Formula; Space group; Functional; Calculated least direct gap [eV]
Tl-2212; I4/mmm; HSEsol; 1.75